Calculated properties

crystal & symmetry & case & functional & remark & result \\
\hline
diamond cubic Si & Fd-3m, No. 227 & C interstitial, charge +1, spin 1/2, about C2v symmetry, nucleus: Si with 4 Si at 2.34 to 2.36 Å, 5.32 Å from the atom with the most spin, mean of 4 alike & PBEsol on HSE06 geometries & another electronic state than HSE06's; the isotropic part lacks core polarization & isotropic ²⁹Si hyperfine coupling a -4.00 MHz; axial ²⁹Si hyperfine coupling b (A∥ = a + 2b) -1.11 MHz \\
amorphous InGaO_x (In/Ga = 1/2) & - & In atom (neighbours O at 2.11, 2.13, 2.15 and 2.19 Å; H at 1.83 Å; nearest metal Ga at 3.09 Å; 1.83 Å from the defect) at an O vacancy holding one H (charge +1; as H on metal; the missing O was bonded to 1 In and 3 Ga; nearest metals Ga at 2.1 Å, Ga at 2.1 Å, In at 2.2 Å, Ga at 2.4 Å and Ga at 3.2 Å) & DFT (r2SCAN) & such values missed their lab check, which had only other elements; a learned potential made the glass & quadrupole coupling C_Q of ¹¹⁵In 276 MHz; field-gradient asymmetry η 0.33 \\
a-InGaZnO (In:Ga:Zn = 10:1:1) & - & Ga atom (bonded to 5 O; 3.67 Å from the defect) at interstitial H (charge -1; as H on metal; nearest metals Zn at 1.8 Å, In at 2.0 Å, In at 2.1 Å, Zn at 3.2 Å and In at 3.3 Å) & HSE06 on r2SCAN geometries & such values missed their lab check; a learned potential made the glass; usually not the lowest form at this charge & quadrupole coupling C_Q of ⁷¹Ga 7.0 MHz \\
amorphous SiO2 with a surface OH density of 4.1 nm⁻² & - & band of the bend of OH bonded to Si (mixed with the Si-O stretch of OH bonded to Si; motion of the slab's own bonds; the lower in wavenumber of 2 such; one mode per cell) at the reacting site before the step O-H* + SiH2I2 → O-SiH2I* + HI, 1.5 nm² supercell & rev-vdW-DF2 & such values missed their lab check in r2SCAN+rVV10; one small patch, and a learned potential made the glass; less sure, as it couples to atoms that were held & harmonic wavenumber 817 cm-1 \\